- monoclinic BaSF in C2/m, (112̄) slab, outermost layer F, subsurface BaS, from the bulk band edges: r2SCAN meta-GGA IP 4.37 eV
- FeSbS in P21/c, (010) surface, ending in SbS over Fe, from the bulk band edges: HSE06 hybrid DFT IP 5.29 eV